Simulation summary

r²SCAN predicts that the (100) surface of CoNiSi4 in C2/m (12.3 Å film) (remark: doubtful: it includes the strain energy of another functional's geometry) has a surface energy of 1.49 J/m².

r²SCAN gives the GaBSb2(11-20) surface in R3m (slab thickness = 8.0 Å) a surface energy of 0.51 J/m².

PBEsol+D3(BJ) predicts that the face-centered cubic copper(001) surface (slab thickness = 10.9 Å) (remark: doubtful: it includes the strain energy of another functional's geometry) has a surface energy of 2.96 J/m². In the lab, Cu (Fm-3m) shows a mean surface energy of 1.75 J/m² (in ultra high vacuum or helium).

PBE+D3 gives the ordered GaP0.5As0.25Sb0.25(11-20) surface in R3m (slab thickness = 8.1 Å) (remark: doubtful: it includes the strain energy of another functional's geometry) a surface energy of 0.68 J/m².

GGA-PBEsol predicts that the GaAlO3(11-20) surface in R-3 (slab thickness = 7.4 Å) (remark: doubtful: it includes the strain energy of another functional's geometry) has a surface energy of 1.94 J/m².

GGA-PBE predicts that the (11-20) surface of BaCd2Sb2 in P-3m1 (4.9 Å film) has a surface energy of 0.36 J/m².

SevenNet-l3i5 (machine-learned potential) predicts that the ordered SrZr0.5Ti0.5O3(100) surface in I4/m (slab thickness = 8.4 Å) has a surface energy of 0.97 J/m².

PBE+rVV10L gives the (001) surface of ZrGeO4 in I41/a (10.5 Å film) (remark: doubtful: it includes the strain energy of another functional's geometry) a surface energy of 1.08 J/m².

SevenNet-0 (machine-learned potential) gives the Co2CdSi(110) surface in P4/mmm (slab thickness = 5.9 Å) a surface energy of 1.44 J/m².

GGA-PBEsol gives the Ti3MoN2(010) surface in Imm2 (slab thickness = 8.3 Å) a surface energy of 2.11 J/m².

GGA-PBEsol gives the (10-10) facet of RhB (rhodium monoboride) in P63/mmc (slab thickness = 11.6 Å) a surface energy of 2.70 J/m².

SCAN predicts that the hcp cadmium(0001) surface in P63/mmc (slab thickness = 5.6 Å) (remark: doubtful: it includes the strain energy of another functional's geometry) has a surface energy of 0.33 J/m². Measurements on Cd (phase not stated) find a mean surface energy of 0.67 J/m² (573 K).

revPBE+D3 predicts that the Cd3SeTe2(11-20) surface in P3m1 (slab thickness = 9.2 Å) (remark: doubtful: it includes the strain energy of another functional's geometry) has a surface energy of 0.39 J/m².

DFT-LDA gives the CoNiAl2(110) surface in P4/mmm (slab thickness = 8.2 Å) (remark: doubtful: it includes the strain energy of another functional's geometry) a surface energy of 2.17 J/m².

r²SCAN predicts that the LiCu2F5(001) surface in Cmcm (slab thickness = 4.9 Å) has a surface energy of 0.58 J/m².

LAK predicts that the ordered Cd0.5Mg0.5S0.5Se0.5(11-20) surface in R3m (slab thickness = 8.4 Å) (remark: doubtful: it includes the strain energy of another functional's geometry) has a surface energy of 0.54 J/m².